Within BEEF-vdW + harmonic transition-state theory on rescaled rev-vdW-DF2 geometries and vibrations, B out-diffusion at the Si/Ti-terminated Ti5Si3(0001) surface (2.1 B atoms/nm², from its most stable site 2.15 to 4.3 Å deep to that up to 2.15 Å deep) (remark: not checked against measurements) is found to have a log₁₀ rate constant (s⁻¹) at 200 °C of -20.0, a log₁₀ rate constant (s⁻¹) at 300 °C of -14.2 and a log₁₀ rate constant (s⁻¹) at 400 °C of -10.1.
The reaction In-O + NH3 → In-NH2 + H-O of one molecule with one In-O bond in InGaZnO4 glass (at one 2.19 Å bond picked as typical, with the attacked In bonded to 6 O, and the leaving O to 4 In at angles of 108°, 112° and 139° to the bond) was studied in transition-state theory on r²SCAN+rVV10 (remark: not checked against measurements; a learned potential made the glass; may be several orders of magnitude too high; the search is unsure in glasses with a metal; the attacked bond doesn't fully break; no tunnelling or back reaction), where its common logarithm of the rate constant in s⁻¹ at T = 25 °C, given a molecule neighboring the bond equals -4.1 and its base-10 logarithm of the per-bond reaction rate in s⁻¹ under equilibrium with the gas phase (p = 1 bar, T = 25 °C) equals -33.2.
Within rev-vdW-DF2 + harmonic transition-state theory, inward diffusion of O at the W(100) surface (1.2 O atoms/nm², from its most stable site on the surface to that up to 2.15 Å deep) (remark: this method missed its lab check) is found to have a log₁₀ rate constant (s⁻¹) at 200 °C of -37.2, a log₁₀ rate constant (s⁻¹) at 300 °C of -28.5 and a log₁₀ rate constant (s⁻¹) at 400 °C of -22.4.
Within BEEF-vdW + harmonic transition-state theory on rescaled rev-vdW-DF2 geometries and vibrations, inward diffusion of O at the Al/Ru-terminated RuAl(110) surface (the most weakly bound atom of an adsorbed layer of 10.5 O atoms/nm² (8 per cell), with the others left on the surface, from its most stable site on the surface to that up to 2.15 Å deep) (remark: not checked against measurements; the saddle leads to a state with another adatom moved) is found to have a log₁₀ rate constant (s⁻¹) at 200 °C of -0.1, a log₁₀ rate constant (s⁻¹) at 300 °C of 2.2 and a log₁₀ rate constant (s⁻¹) at 400 °C of 3.8.